First-principles data

| Formula | Symmetry | Theory | ΔH$_{f}$ [eV/atom] |
|---|---|---|---|
| Sm$_{2}$Mo$_{2}$C$_{3}$ | C2/m | r²SCAN | -0.36 |
| VCo$_{3}$ | P6$_{3}$/mmc | r2SCAN0 | -0.19 |
| ZrIrSn | P$\bar{6}$2c | MS2 | -0.83 |
| Fe$_{2}$VSn | Fm$\bar{3}$m | r2SCAN0 | 0.08 |